DFT results

When V7TiO12 (space group P1) is calculated with r2SCAN+U, the shortest Ti–O bond length is 1.89 angstrom and the shortest V–O bond length is 1.94 angstrom.

When Ni2LaCa (space group R3m) is calculated with r2SCAN+rVV10, the shortest Ni–Ni bond length is 2.32 angstrom, the shortest La–Ni bond length is 2.92 angstrom and the shortest Ca–Ni bond length is 3.02 angstrom.

We ran r2SCAN+rVV10 on BaAs2 (space group Pc) and found that its shortest As–As bond length is 2.42 angstrom and its shortest Ba–As bond length is 3.25 angstrom.

We ran r2SCAN+rVV10 on Pt2BiSe3 (space group P-3m1) and found that its shortest Pt–Se bond length is 2.50 angstrom and its shortest Bi–Pt bond length is 2.82 angstrom.

We ran r2SCAN on orthorhombic TiCaO3 (space group Pnma) and found that its shortest Ti–O bond length is 1.95 angstrom and its shortest Ca–O bond length is 2.34 angstrom.

We ran r2SCAN+rVV10 on Bi2Se2S (space group Pnma) and found that its shortest Bi–S bond length is 2.70 angstrom and its shortest Bi–Se bond length is 2.72 angstrom.

When FeSrTeO6 (space group C2) is calculated with r2SCAN, the shortest Fe–O bond length is 1.86 angstrom, the shortest Te–O bond length is 1.89 angstrom and the shortest Sr–O bond length is 2.52 angstrom.

When SnMnSb2O8 (space group Cmmm) is calculated with r2SCAN, the shortest Sb–O bond length is 1.96 angstrom, the shortest Sn–O bond length is 2.03 angstrom and the shortest Mn–O bond length is 2.10 angstrom.

When Al2ZnGeN4 (space group I-42m) is calculated with r2SCAN, the shortest Ge–N bond length is 1.86 angstrom, the shortest Al–N bond length is 1.89 angstrom and the shortest Zn–N bond length is 2.03 angstrom.

We ran r2SCAN+rVV10 on GaPd2Ba6 (space group Fmmm) and found that its shortest Ba–Pd bond length is 3.26 angstrom and its shortest Ba–Ga bond length is 3.39 angstrom.

We ran r2SCAN on BaSn(PO4)2 (space group C2/m) and found that its shortest P–O bond length is 1.51 angstrom, its shortest Sn–O bond length is 2.00 angstrom and its shortest Ba–O bond length is 2.79 angstrom.

When Mg2Li2P3O9N (space group P2_13) is calculated with r2SCAN, the shortest P–O bond length is 1.51 angstrom, the shortest P–N bond length is 1.76 angstrom, the shortest Li–O bond length is 1.89 angstrom and the shortest Mg–O bond length is 2.04 angstrom.

We ran r2SCAN on phi-AgIn2 (space group I4/mcm) and found that its shortest Ag–Ag bond length is 2.83 angstrom and its shortest Ag–In bond length is 2.97 angstrom.

When MgRu2O8 (space group P1) is calculated with r2SCAN+rVV10, the shortest Ru–O bond length is 1.68 angstrom and the shortest Mg–O bond length is 1.93 angstrom.

We ran r2SCAN+rVV10 on ordered Hg0.5Cd0.5Te (space group P3m1) and found that its shortest Cd–Te bond length is 2.82 angstrom and its shortest Hg–Te bond length is 2.83 angstrom.

When WTaSeS3 (space group Pm) is calculated with r2SCAN+rVV10, the shortest W–S bond length is 2.41 angstrom, the shortest Ta–S bond length is 2.44 angstrom and the shortest W–Se bond length is 2.54 angstrom.